| Formula | Space group | System | Method | Remark | Surface energy γ [J/m2] |
|---|---|---|---|---|---|
| monoclinic ordered In0.8Ga0.2N | P2_1 | (103) surface | r²SCAN+rVV10 | - | 1.78 |
| rhombohedral Zn2CuLuTe3Se | R3m | (11-20) surface | r²SCAN+rVV10 | - | 0.58 |
| rhombohedral Sn3Co2Te3 | R-3 | (13-41) surface, without spin polarization | r2SCAN | may be polar | 0.80 |
| monoclinic lanthanum nickel manganite | P2_1/c | (112) surface | r²SCAN+U | - | 1.36 |
| triclinic Re5NbTe8 | P1 | (010) surface | r²SCAN+rVV10 | - | 0.39 |
| orthorhombic NaAlC2N4 | Pnnm | (011) surface | r2SCAN | - | 0.31 |
| VMo4GeB2 | I4/mcm | (110) surface | r2SCAN | - | 3.00 |
| LiNbO3-type nickel(II) titanate | - | (11-20) surface | r2SCAN | - | 1.54 |